Calculated properties

rhombohedral LaAlO₃(101̄4) (distorted by relaxation)/Mo(110) interface / r²SCAN+rVV10 (remark: this method missed its lab check) / electronic contribution to the film's out-of-plane dielectric constant: 4.41
AlF₃(011̄2)/NiSi(001) interface / r²SCAN+rVV10 (remark: this method missed its lab check) / electronic contribution to the film's out-of-plane dielectric constant: 1.98